Calculated properties

## decomposition of the HCl adsorbate to Cl and H adatoms on nickel (111)
rev-vdW-DF2 results
remark: this method missed its lab check; the path may rise further; only an estimate, as no saddle converged
forward activation barrier from the adsorbed reactant: 0.06 eV
transition-state energy relative to the gas-phase reactant: -0.17 eV

## the reaction MoO2Cl2* → MoO2Cl* + Cl* on Mo(110) precovered with 10.7 O per nm², 1.12 nm² cell
RPBE//rev-vdW-DF2 results
remark: the layer rearranges into a higher form than its reference, and a lower one may exist; an adsorbed state may be short-lived; it may split as it lands; the layer has a lower arrangement that the search missed; the saddle has no imaginary mode on a rigid slab; DFT didn't follow the whole path
forward activation barrier from the adsorbed reactant: 0.04 eV

## reaction Rh(cod)(Cp)* → Rh(Cp)* + cod* on Rh(111) precovered with 10.2 H per nm², 1.57 nm² cell, cod: 1,5-cyclooctadiene
rev-vdW-DF2 results
remark: this method missed its lab check on clean surfaces' barriers; DFT didn't follow the whole path
forward activation barrier from the adsorbed reactant: 1.64 eV

## F atom transfer from adsorbed PF2 to the Al-terminated NiAl(100) surface, leaving PF*
RPBE//rev-vdW-DF2 results
remark: an adsorbate has partly split; further bonds break past the saddle
forward activation barrier from the adsorbed reactant: 0.01 eV

## reaction Ru(PhEt)(chd)* → Ru(cyclo[C(CHCH3)CHCHCHCHCH])(chd)* + H* on Ru(10-11), PhEt: ethylbenzene, chd: 1,3-cyclohexadiene
optB88-vdW//rev-vdW-DF2 results
remark: the same calculation in rev-vdW-DF2 missed its lab check; an adsorbed state has a lower form, perhaps behind a barrier
forward activation barrier from the adsorbed reactant: 0.60 eV

## SiH3SiH2SiH2–H bond-breaking step Si3H8* → SiH3SiH2SiH2* + H* on Si-terminated t-MoSi2(112) with 2.4 (CH3)3CN nm⁻² preadsorbed, lateral cell area: 1.65 nm²
RPBE//rev-vdW-DF2 results
remark: the reactant is unbound in this method, so this means little
forward activation barrier from the adsorbed reactant: 1.40 eV

## the reaction CH3* → CH2* + H* on Si-terminated NbSi2(10-12) precovered with 11.7 Si per nm², 1.53 nm² cell
r2SCAN+rVV10//rev-vdW-DF2 results
remark: the same calculation in rev-vdW-DF2 missed its lab check on clean surfaces' barriers; the layer has a lower arrangement that the search missed
forward activation barrier from the adsorbed reactant: 1.89 eV
ETS − E(separately adsorbed products): 2.11 eV
transition-state destabilization relative to the clean surface, both energies referenced to the gas (positive = less stable): 0.56 eV

## reaction Si2Cl6* → 2 SiCl3* on Co/Si-terminated CoSi(100) precovered with 1.9 (Cp) per nm², lateral cell area: 1.56 nm²
optB88-vdW//rev-vdW-DF2 results
remark: the same calculation in rev-vdW-DF2 missed its lab check on clean surfaces' barriers; the barrier may be far too high, as the path may not begin at the reactant's lowest pose
forward activation barrier from the adsorbed reactant: 1.46 eV
transition-state energy relative to the gas-phase reactant: -0.60 eV